First-principles data

Crystal	Case	Theory	Result
gaseous GeH2(OMe2)⁻	doublet, in loosely held pieces, anion of: (dimethyl ether)dihydridogermanium	ωB97X-D3(BJ)	shortest Ge-H distance 1.618 Å; Ge-O distance 4.857 Å
gaseous GeH3(OH)⁺	doublet, cation of: hydroxygermane	ωB97X-D3(BJ)	shortest Ge-H distance (center to ligand) 1.516 Å; longest Ge-H distance (center to ligand) 1.617 Å; Ge-O distance 1.825 Å; smallest H-Ge-H angle 112 degrees; largest H-Ge-H angle 126 degrees; smallest H-Ge-O angle 76 degrees